rhombohedral ordered Mg0.5Zn0.5Se [R-3m]; LDA (remark: doubtful); hole conductivity effective mass (directional harmonic mean) 0.532 m₀
monoclinic SrOBr [C2/m]; mBEEF (remark: doubtful); hole conductivity effective mass (directional harmonic mean) 7.554 m₀
MgPbTi2O6 [Pmm2]; PBEsol (remark: doubtful); hole conductivity effective mass (directional harmonic mean) 1.705 m₀
Al3Y2GaN6 [P-6m2]; SCAN; hole conductivity effective mass (directional harmonic mean) 1.408 m₀
orthorhombic In2SSe2 [Imm2]; PBEsol (remark: doubtful); hole conductivity effective mass (directional harmonic mean) 1.112 m₀
BaMgLa2O5 [Immm]; OFR2; hole conductivity effective mass (directional harmonic mean) 2.018 m₀
BeZn2S3 [P3m1]; PBEsol; hole conductivity effective mass (directional harmonic mean) 0.432 m₀; G_VRH 40.17 GPa; E_Hill 104.0 GPa; C11 141.3 GPa; C12 55.70 GPa
orthorhombic Sc3InO4Cl2Br2 [Fmm2]; HSE06+D3(BJ) (remark: doubtful); hole conductivity effective mass (directional harmonic mean) 1.531 m₀
Mg3ZnS2Te2 [R3m]; PBEsol; hole conductivity effective mass (directional harmonic mean) 0.384 m₀
ZnGaAlSeS2Te [P1]; PBEsol (remark: doubtful); hole conductivity effective mass (directional harmonic mean) 0.355 m₀
NaLiBe2Bi2 [P-3m1]; optB86b-vdW; hole conductivity effective mass (directional harmonic mean) 0.135 m₀
Li4BaBi2 [R-3m]; MVS; hole conductivity effective mass (directional harmonic mean) 0.344 m₀
orthorhombic ordered Sc0.4Al0.6N [Imm2]; r2SCAN (remark: doubtful); hole conductivity effective mass (directional harmonic mean) 4.388 m₀
hexagonal RbTlS2 [P-6m2]; PBEsol; hole conductivity effective mass (directional harmonic mean) 1.378 m₀; G_VRH 8.31 GPa; E_Hill 21.98 GPa; C11 41.13 GPa; C12 31.82 GPa
rhombohedral Sc2ZnGeO6 [R-3]; LDA (remark: doubtful); hole conductivity effective mass (directional harmonic mean) 3.562 m₀
BaRaTe6 [P-4]; mBEEF; hole conductivity effective mass (directional harmonic mean) 1.611 m₀
tetragonal Mg2Mn2SeTe3 [P-4m2]; optB88-vdW+SOC (remark: not the ground state; doubtful: the gap is so narrow that the bands may be inverted); hole conductivity effective mass (directional harmonic mean) 0.345 m₀
In7P6As [R3m]; MGGAC; hole conductivity effective mass (directional harmonic mean) 0.293 m₀
LiLu2O3H [Immm]; PBEsol+SOC; hole conductivity effective mass (directional harmonic mean) 0.744 m₀
trigonal RbCdInBr6 [P312]; LDA (remark: doubtful); hole conductivity effective mass (directional harmonic mean) 2.122 m₀
rhombohedral ordered Hg0.8Mg0.2S [R3m]; r2SCAN (remark: doubtful: the gap is so narrow that the bands may be inverted); hole conductivity effective mass (directional harmonic mean) 0.109 m₀
orthorhombic KAlH2 [Cmcm]; LAK (remark: doubtful); hole conductivity effective mass (directional harmonic mean) 0.368 m₀
monoclinic SrSn5Te6 [C2/m]; rev-vdW-DF2; hole conductivity effective mass (directional harmonic mean) 0.122 m₀
LiMgSb [P63mc]; EV93; hole conductivity effective mass (directional harmonic mean) 0.286 m₀